At the LAK on r2SCAN geometries level, an O atom (bonded to 3 In and 1 Zn; 2.60 Å from the defect) at an O vacancy (charge +2; the missing O was bonded to 3 In; nearest metals In at 2.3 Å, In at 2.4 Å, In at 3.0 Å, Ga at 3.5 Å and In at 3.6 Å) in underdense amorphous InGaZnO4 of density 5.53 g/cm³ (remark: such values missed their lab check; a learned potential made the glass; includes a lasting rearrangement of the glass) shows a ¹⁷O C_Q of 2.63 MHz.